{"compound": "cubic GaAs", "system": "Wᵢ, M_tot = 3 μ_B at q = +3, M_tot = 2 μ_B at q = +2", "method": "DD-r2SCAN", "remark": "from an extrapolated curve; such barriers missed their lab check, and real ones can be far lower", "classical e⁻ capture barrier (CCD curve crossing, q_initial = +3) [eV]": 1.68}
{"compound": "wurtzite AlN", "system": "Ca_{Al}–Vac_{Al} pair, M_tot = 1 μ_B at q = +1, M_tot = 0 μ_B at q = 0", "method": "HISS", "remark": "the same atoms are lower as another defect; from an extrapolated curve; such barriers missed their lab check, and real ones can be far lower", "classical hole capture barrier at charge 0 from the configuration coordinate diagram [eV]": 0.37}
{"compound": "C-type Sc₂O₃", "system": "N_{O}, μ_tot(q = +4) = 1 μB, μ_tot(q = +3) = 2 μB, q = +3 in a metastable atomic configuration", "method": "r2SCAN", "remark": "it has rearranged away from the named sites; one charge is never the lowest (negative U); a lower electronic state was found; from an extrapolated curve; such barriers missed their lab check, and real ones can be far lower", "classical e⁻ capture barrier (CCD curve crossing, q_initial = +4) [eV]": 0.19}
{"compound": "MgO", "space_group": "Fm-3m, cubic", "system": "Ti_{Mg}, M_tot = 1 μ_B at q = +1, M_tot = 2 μ_B at q = 0", "method": "DD-r2SCAN", "remark": "the carrier changes its orbital on the way; from an extrapolated curve; such barriers missed their lab check, and real ones can be far lower", "classical e⁻ capture barrier (CCD curve crossing, q_initial = +1) [eV]": 0.31}
{"compound": "monoclinic HfO₂", "system": "N_{O}–N_{O} pair, first O site 3-coordinate by Hf, mean 2.08 Å, second O site 3-coordinate by Hf, mean 2.08 Å, spin-only moments 1 μB (charge +3) and 2 μB (charge +2), charge +3 in a higher-lying local minimum", "method": "HISS", "remark": "it has rearranged away from the named sites; the spin is unsure; such barriers missed their lab check, and real ones can be far lower", "classical e⁻ capture barrier (CCD curve crossing, q_initial = +3) [eV]": 1.45, "electron capture barrier from Marcus theory (initial charge state +3) [eV]": 1.25}
{"compound": "wurtzite ZnO", "space_group": "P6₃mc, hexagonal", "system": "Te_{O}, M_tot = 0 μ_B at q = +2, M_tot = 1 μ_B at q = +1", "method": "r2SCAN", "remark": "one vibration describes it poorly; one charge would lose its carrier to a band; from an extrapolated curve; such barriers missed their lab check, and real ones can be far lower", "classical e⁻ capture barrier (CCD curve crossing, q_initial = +2) [eV]": 0.02}
{"compound": "m-ZrO₂", "system": "Y_{Zr}, M_tot = 1 μ_B at q = 0, M_tot = 0 μ_B at q = -1", "method": "HSE06", "remark": "the same atoms are lower as another defect; such barriers missed their lab check, and real ones can be far lower", "classical e⁻ capture barrier (CCD curve crossing, q_initial = 0) [eV]": 2.50}
{"compound": "β-Ga₂O₃", "system": "Vac_{Ga}–Hᵢ pair, Ga site surrounded by 4 O atoms averaging 1.84 Å away, m_tot(q = +2) = 2 μB, m_tot(q = +1) = 1 μB", "method": "HISS", "remark": "the same atoms are lower as another defect; the carrier changes its orbital on the way; one vibration describes it poorly; such barriers missed their lab check, and real ones can be far lower", "classical e⁻ capture barrier (CCD curve crossing, q_initial = +2) [eV]": 0.17, "electron capture barrier from Marcus theory (initial charge state +2) [eV]": 0.24}
{"compound": "4H-SiC", "space_group": "P63mc", "system": "P on C's site next to interstitial C, on the hexagonal site of C, net spin 0 μB at charge +1 and 1 μB at charge 0", "method": "HISS", "remark": "may be a broken-symmetry spin state; it has rearranged away from the named sites; the carrier moves to other atoms on the way, and a lower barrier may exist; one vibration describes it poorly; such barriers missed their lab check, and real ones can be far lower", "classical hole capture barrier at charge 0 from the configuration coordinate diagram [eV]": 1.48}
{"compound": "HfZrO₄", "space_group": "Pc, monoclinic", "system": "Si_{Hf}, μ_tot(q = 0) = 0 μB, μ_tot(q = -1) = 1 μB, q = 0 in a metastable atomic configuration", "method": "DD-r2SCAN", "remark": "from an extrapolated curve; such barriers missed their lab check, and real ones can be far lower", "classical e⁻ capture barrier (CCD curve crossing, q_initial = 0) [eV]": 0.13, "electron capture barrier from Marcus theory (initial charge state 0) [eV]": 0.09}
{"compound": "hexagonal La2O3", "space_group": "P-3m1", "system": "C on O's site, net spin 2 μB at charge +2 and 1 μB at charge +1", "method": "DD-r2SCAN", "remark": "one charge is never the lowest (negative U); such barriers missed their lab check, and real ones can be far lower", "classical e⁻ capture barrier (CCD curve crossing, q_initial = +2) [eV]": 0.58, "electron capture barrier from Marcus theory (initial charge state +2) [eV]": 0.50}
{"compound": "diamond cubic Si", "system": "Sb_{Si}–Cᵢ pair, M_tot = 1 μ_B at q = 0, M_tot = 0 μ_B at q = -1", "method": "HISS", "remark": "such barriers missed their lab check, and real ones can be far lower", "classical e⁻ capture barrier (CCD curve crossing, q_initial = 0) [eV]": 0.04, "electron capture barrier from Marcus theory (initial charge state 0) [eV]": 0.04}